DFT results

When Hg substituting for Tl in Tl3NbS4 [I-43m] (8.33% Hg) is calculated with DFT (r2SCAN), the total magnetic moment per cell is 1 μ_B and the largest single-site spin moment (m_max) is 0.335 μ_B.